{"compound": "TaMgGe", "system": "thin (001)-oriented layer, ca. 14 Å thick, in the ordered crystal's own setting, outermost Mg sites occupied by Al", "method": "optB88-vdW", "remark": "doubtful", "work function [eV]": 4.6}